| formula | space group | method | result |
|---|---|---|---|
| FeUBr6 | No. 12 | HSE06 | calculated E_g^dir 2.92 eV |
| BaCdScF7 | No. 63 | HSE06 | calculated E_g^dir 7.24 eV; calculated band gap with SOC 7.16 eV |